formula; symmetry; case; theory; remark; surface energy [J/m²]
TaWFe6; No. 166; (0001) surface; r2SCAN; -; 1.83
CoB; R-3m; (0001) surface, no spin; r2SCAN; -; 2.37
MnBi; No. 129; (001) surface; r²SCAN+rVV10; -; 0.26
Fe13Si2; No. 2; (010) surface; r2SCAN; -; 2.22
Cs8CrAs14O4; No. 5; (013) surface, no spin; r²SCAN+rVV10; -; 0.22
Si(SeO3)2; P63mc; (11-23) surface; r2SCAN; -; 0.29
Cs8Pb3Sn2S4; P1; (110) surface; r²SCAN+rVV10; perhaps lowered by a distortion; 0.23
Cd2(SeO3)(SeO4); No. 8; (112) surface; r2SCAN; -; 0.39
Li3In3Sn5; No. 215; (211) surface; r²SCAN+rVV10; -; 0.72
BaCoPd4; No. 187; (11-22) surface; PBEsol; -; 1.42
WMoB; No. 127; (101) surface; r2SCAN; -; 3.39
Cu3PSe2S2; No. 31; (210) surface; r²SCAN+rVV10; -; 0.48